Simulation summary

DD-r2SCAN run on zinc-blende GaP (F-43m), Ni migration by the interstitial mechanism, path: the lowest for long-range travel, charge 0 (remark: not checked against measurements) finished: lowest principal value of the migration dipole tensor, P_saddle − ⟨P_ground⟩ with the ground state averaged over its orientations (positive when it dilates the lattice) = -2.6 eV, intermediate principal component of the activation elastic dipole, saddle point minus orientation-averaged ground state (positive if it expands the crystal) = -1.2 eV, max. principal value of the migration dipole tensor, transition state minus orientational average of the ground state (> 0 for expansion) = 1.8 eV
r2SCAN + T-matrix run on bixbyite In2O3 (Ia-3), Al on In's site, S6-symmetric In site, charge +2 (remark: not checked against measurements; the defect's scattering is probably a little low; a charged defect's resonance can depend on the cell's size) finished: lowest phonon scattering resonance frequency (sharp or broad) from phase-shift analysis = 2.2 THz
HSE06 run on cubic La2O3 (Ia-3), Br on O's site, with the pure elements as reservoirs (remark: not checked against measurements) finished: formation energy with the Fermi level at midgap = 2.74 eV, favoured charge state with the Fermi energy at the middle of the band gap = 1 e, E_f(q = +1, E_F = E_VBM) = 0.27 eV
PBEsol run on β-Si3N4(0001) (NH2: 6.0 nm⁻², NH: 6.0 nm⁻²), band of the bend of NH bonded to two Si (mixed with the torsion of NH2 bonded to Si; the lower in wavenumber of 2 such; one mode per cell) at the reacting site after the step N-H* + HfCl4 → N-HfCl3* + HCl, 1.5 nm² supercell (remark: not checked against measurements; the product may have lower forms) finished: IR band intensity per simulation cell (electric field along the surface normal) = 0.0 km/mol
B3LYP-D4/C-PCM run on fifth transition state in the aqueous cleavage of the Si-N bond of Si(NH2)(OH)2-NHSiH3 (a cluster model of silicon nitride) by water (helped by NH3), 3 further explicit waters, etchant at 1 mol/L, associative path; at this point: Si-N breaks finished: length of the Si–N bond to the leaving group = 2.346 Å, imaginary frequency (absolute value) = 145 cm^-1
r2SCAN run on indium zinc oxide (amorphous, 1 In per 3 Zn), O atom (bonded to 1 In and 3 Zn; 3.87 Å from the defect) at interstitial H (charge -1; as H on metal; nearest metals Zn at 1.6 Å, Zn at 1.7 Å, Zn at 2.7 Å, In at 2.9 Å and Zn at 3.2 Å) (remark: not checked against measurements; a learned potential made the glass; usually not the lowest form at this charge; includes a lasting rearrangement of the glass; without the cell's charged background, about 0.2 eV higher per unit of positive charge; with the core hole its sign may differ) finished: O 1s XPS binding energy shift (initial-state approximation) referenced to the mean of all O sites in the defect-free film = -0.18 eV, initial-state ΔBE(O 1s) vs. the same atom without the defect = -0.03 eV
LAK on r2SCAN geometries run on amorphous In-Ga oxide (In:Ga = 1:1), O atom (bonded to 2 In and 2 Ga at 1.91 to 2.20 Å), defect-free, quenched sample 6 (remark: such values missed their lab check; a learned potential made the glass) finished: C_Q (e²qQ/h) of ¹⁷O = 2.35 MHz
r2SCAN+rVV10 run on amorphous InGaZnO4 with a surface OH density of 6.9 nm⁻², band of the O-H stretch of weakly hydrogen-bonded OH bonded to two Zn (the higher in wavenumber of 2 such; one mode per cell) at the reacting site before the step O-MoO2Cl* + H2O → O-MoO2(OH)* + HCl (earlier: MoO2Cl2 binds at O-H and loses Cl as HCl), 1.2 nm² supercell (remark: such values missed their lab check in r2SCAN+rVV10; one small patch, and a learned potential made the glass; rough for a hydrogen-bonded group) finished: Morse-estimated fundamental ν_01 = 3530 cm^-1
PBEsol run on OH-terminated α-cristobalite SiO2(101) with 4.9 single Si-OH groups per nm², band of the rock of CH2 bonded to C and N (mixed with the rock of CH3 bonded to C; the highest in wavenumber of 3 such; 2 modes per cell) at the reacting site after the step O-H* + Hf(NEt2)4 → O-Hf(NEt2)3* + HNEt2, 1.6 nm² supercell (remark: not checked against measurements; the product may have lower forms; rough, from few k-points) finished: IR band intensity per simulation cell (sum over both field directions parallel to the surface) = 45 km/mol
RPBE//r2SCAN+rVV10 run on hydroxylated tetragonal SrTiO3(001) surface with SrO termination in reconstructed form, carrying OH that bridge two Sr and lattice OH, after 6.6 OH per nm² were exchanged for F, removal of one surface atom as SrF2(g), surface unit cell of 1.21 nm² (remark: not checked against measurements; an upper bound) finished: energy required for removal at the least strongly held site found, any ligands being taken from the surface = 2.79 eV
r2SCAN run on TiSi (Pnma, #62), iron at the titanium position (FeTi), chemical-potential range limited by precipitation of the pure elements or by vacancies forming spontaneously, without other compounds as competing phases (remark: not checked against measurements) finished: solution energy of Fe under Ti-rich conditions, relative to bulk Fe = 2.37 eV, solution energy of Fe under Si-rich conditions, relative to bulk Fe = 0.76 eV
PBEsol run on hydroxylated monoclinic ZrO2(001), with 7.5 bridging OH per nm², band of the skeletal bend at Mo bonded to Cl and five O (mixed with the antisymmetric Zr-O stretch of O bonded to Mo and two Zr; one mode per cell) at the reacting site after the step O-H* + MoO2Cl2 → O-MoO2Cl* + HCl, 1.1 nm² cell (remark: not checked against measurements; the product may have lower forms; less sure, as it couples to atoms that were held) finished: IR band intensity per simulation cell (electric field along the surface normal) = 2.4 km/mol